According to rev-vdW-DF2, a neutral vacant aluminum site (Va_Al) (10-fold site) in Al11La3 (space group C2/m) (aluminum-rich, 28 atoms/cell) (remark: doubtful: it includes the strain energy of another functional's geometry) has a defect formation energy of 0.9 eV.

At the LDA level, an ultrathin sheet of PbBr2 (space group Pnma) (2-layer) shows an ionization potential of 7.1 eV.

At the r2SCAN+D3(BJ) level, an ultrathin sheet of 2H-WSSe (4-layer) shows a mean distance to the nearest neighbour of 2.450 Å, a height between the outermost atoms of 22.36 Å and a mean spacing of the layers of 6.377 Å.

According to PBE, the (11-20) facet of Al2In3As2Sb3 (space group R3m) (t_film = 4.4 Å) has a surface energy of 0.3 J/m².

According to revPBE+D3(BJ), germanium incorporated on the indium sublattice (Ge_In) in InN (substituted fraction x = 1/18) (remark: doubtful: it includes the strain energy of another functional's geometry) has a substitution energy of -0.4 eV.

At the PET-MAD-S 1.6 (machine-learned potential) level, neutral antisite aluminum on the indium sublattice (Al_In) in Al2GaInO6 (space group R3) (pure-element reservoirs, 40-atom supercell) shows a defect formation energy of -3.3 eV.

At the r2SCAN level, a neutral vacant sulfur site (Va_S) in a sheet of WS2 (supercell of 36 atoms at an in-plane biaxial strain of +1.2%) shows an ionization potential of 5.8 eV.

At the LDA level, the (11-20) facet of PbCd (space group R-3m) (t_film = 10.1 Å) (remark: doubtful: it includes the strain energy of another functional's geometry) shows a surface energy of 0.5 J/m².

At the PBE level, HfZrSi2O8 (space group Cmmm) shows a lattice constant a of 6.410 Å, a lattice constant b of 6.600 Å, a lattice constant c of 5.965 Å, a density of 5.973 g/cm³, a mean distance to the nearest neighbour of 1.870 Å and a mean distance from Zr to its 6 nearest neighbours of 2.080 Å.

According to PBEsol, Al2Co2Ti (space group I4mm) has an energy of formation of -0.5 eV per atom.

According to PBE, Pb substituting for Al in Al (space group Fm-3m) (3.7% Pb) has a lattice constant a of 4.096 Å, a mean distance from the doped site to its 12 nearest neighbours of 2.983 Å and a change in volume per atom of 4.041 %.

At the SevenNet-l3i5+D3(BJ) (machine-learned potential) level, F substituting for O (next to 1 Si and 2 Sn) in Sn3SiO8 (space group Cmmm) (1 in 16) shows a substitution energy of 0.0 eV.

At the PBE level, NaLi3C2O6 (space group C2/m) (remark: doubtful) shows a density of 1.965 g/cm³, a lattice constant a of 9.677 Å, a lattice constant c of 5.850 Å, a β of the conventional cell of 91.26 ° and a mean distance from Na to its 6 nearest neighbours of 2.359 Å.

At the SCAN level, an ultrathin sheet of SnHf3S6Se2 (remark: doubtful: it includes the strain energy of another functional's geometry) shows an energy of formation of -1.3 eV per atom.

According to r2SCAN+rVV10, the (1 0 1) facet of Co2BaAs2 (space group I4/mmm) (t_film = 11.0 Å) (remark: doubtful) has a work function of 3.9 eV.

At the PBE+D3(BJ) level, W4As3Te2I3 (space group Pm) shows a volume of 23 Å³ per atom.